DFT results

| Formula | Case | Theory | Remark | C_Q(¹⁷O) [MHz] |
|---|---|---|---|---|
| InGaZnO4 (amorphous, low density, 4.75 g/cm³) | O atom (bonded to 4 Zn; 3.82 Å from the defect) at interstitial H (charge -1; as a hydroxyl; nearest metals Zn at 2.4 Å, In at 2.5 Å, Zn at 2.5 Å, Zn at 2.9 Å and Ga at 3.1 Å) | LAK on r2SCAN geometries | such values missed their lab check; a learned potential made the glass; metals trap two of the electrons, and in HSE06 such forms are almost never as stable as charge +1 | 1.53 |